{"formula": "KSr4B3O9", "sg": "Ama2", "xc": "r²SCAN", "formation energy per atom [eV atom⁻¹]": -2.99}
{"formula": "hafnium titanium oxide (HfTiO4)", "sg": "P-1", "case": "zinc at an interstitial site (Zn_i)", "xc": "r2SCAN, against HSE06's band edges", "depth ΔE of the deepest defect level from the closer of E_c and E_v [eV]": 1.04}
{"formula": "sodium cerium sulfide (NaCeS2)", "sg": "R-3m", "case": "(0001) slab", "xc": "r²SCAN", "ionisation energy [eV]": 1.92}
{"formula": "X2-Sc2SiO5", "sg": "C2/c", "case": "interstitial S", "xc": "r2SCAN, against HSE06's band edges", "depth of the donor charge transition level from the CBM [eV]": 3.60, "acceptor level position above E_v [eV]": 4.05, "depth ΔE of the deepest defect level from the closer of E_c and E_v [eV]": 2.82}
{"formula": "thallium iron selenide (TlFeSe2)", "sg": "C2/m", "xc": "r²SCAN", "net magnetization [μ_B/atom]": 0.00}
{"formula": "neodymium platinum silicide (Nd2PtSi2)", "sg": "C2/m", "case": "elements: metals", "xc": "r²SCAN", "minimum site-exchange energy of two unlike atoms [eV]": 0.59}
{"formula": "Ac-Cd-In compound Ac3Cd2In3", "sg": "Cmcm", "xc": "r²SCAN", "cell volume per atom [Å³ per atom]": 31.5}
{"formula": "La-Ni-In compound LaNi2In2", "sg": "C2/m", "case": "(100) slab, without spin polarization", "xc": "r2SCAN+rVV10", "γ_surf [J/m2]": 1.21}
{"formula": "Zn8SbO14B2H3", "sg": "C2", "xc": "r2SCANh", "formation energy per atom [eV atom⁻¹]": -1.60}
{"formula": "Nb3Sb2Te5", "sg": "P42/mnm", "case": "(101) slab", "xc": "r²SCAN", "remark": "may be polar", "γ_surf [J/m2]": 0.85}
{"formula": "CdO2C2N2", "sg": "P-3m1", "xc": "r2SCAN+rVV10", "theoretical density [g/cm^3]": 3.19, "E_hull (compound itself excluded from the hull) [meV atom⁻¹]": 172, "cohesive energy of the solid [eV atom⁻¹]": 5.16}
{"formula": "α-PdBi2", "sg": "C2/m", "case": "(40-1) surface", "xc": "r²SCAN", "electron work function [eV]": 4.02}